First-principles data

| Formula | Symmetry | Theory | Atomic volume [Å³/atom] |
|---|---|---|---|
| orthorhombic RhMo2Nb | #40 | PET-OMAD-S (machine-learned potential) | 15.5 |